DFT results

* Pb4(CO3)Br6·H2O (#11), gap: HSE06, wavelength: 589, thickness: 500: r2SCAN with spin-orbit coupling, by independent particles and with the shift to HSE06's gap, where absorption reaches 1 per μm E(α = 1 μm⁻¹) with SOC 3.33 eV
* SrBi2O6 (#162), gap: HSE06, wavelength: 589, thickness: 500: r2SCAN with spin-orbit coupling, by independent particles and with the shift to HSE06's gap, where absorption reaches 1 per μm (remark: by direct transitions alone, 0.24 eV above the indirect gap) E(α = 1 μm⁻¹) with SOC 3.07 eV